First-principles data

Task: estimate the r2SCAN+rVV10 result for C5H8N4O6 [P-1, #2].
Answer: K/μ 2.83, P-wave velocity V_P 4.19 km s⁻¹, transverse wave speed c_T 2.05 km s⁻¹, average sound velocity 2.30 km s⁻¹, Debye temperature 330 K and κ_min 1.1 W/mK

Q: What does r2SCAN+U give for KMnCr2O8 [P-1, #2]?
A: The theoretical band gap E_g is 1.4 eV.